Computed values

With r²SCAN+rVV10, we obtain for the (11$\bar{2}$0) face of ordered CdTe$_{0.5}$Se$_{0.5}$ (space group R3m) a VBM depth below vacuum of 5.7 eV. Calculations on the (100) face of Ag$_2$CdGeS$_4$ (space group Pna2$_1$) with r²SCAN yield a VBM depth below vacuum of 6.0 eV. With r²SCAN, we obtain for the (110) surface of FeCrTeO6 (space group P-421m) a VBM depth below vacuum of 6.8 eV. With r²SCAN, we obtain for the (10-11) surface of GaSiO3 (space group P-31m) a VBM depth below vacuum of 7.2 eV. With r²SCAN, we obtain for the (11-20) surface of ZnAlSbTe (space group P3m1) a VBM depth below vacuum of 5.0 eV. With r²SCAN, we obtain for the (310) face of Al$_2$GaN$_3$ (space group Cmc2$_1$) a VBM depth below vacuum of 5.8 eV. With r²SCAN+rVV10, we obtain for the (001) face of CrFS (space group Pmmn) a VBM depth below vacuum of 6.8 eV. With r²SCAN, we obtain for the (0001) face of CaCoIO$_6$ (space group P312) (spin-unpolarized) a VBM depth below vacuum of 3.7 eV. With r²SCAN, we obtain for the (001) face of Al$_3$CuP$_2$Se$_2$ (space group P$\bar{4}$m2) a VBM depth below vacuum of 6.1 eV. With r²SCAN, we obtain for the (11$\bar{2}$0) face of CGa$_3$N$_3$Si (space group P3m1) a VBM depth below vacuum of 5.4 eV. With r²SCAN+rVV10, we obtain for the (20$\bar{1}$) face of O$_7$Ta$_2$Th (space group C2/m) a VBM depth below vacuum of 7.4 eV. With r²SCAN+rVV10, we obtain for the (110) face of Ca$_2$CoO$_3$ (space group Immm) a VBM depth below vacuum of 3.5 eV.